DFT results

At the HSE06 level, H_i-V_Al in aluminum arsenide (AlAs) (in its lowest form at each charge) (remark: the spin is unsure; it may have changed its form; not checked against measurements) shows a defect level (0/-1) above Ev with -2% biaxial strain in the (001) plane, in the energetically preferred orientation of 0.569 eV.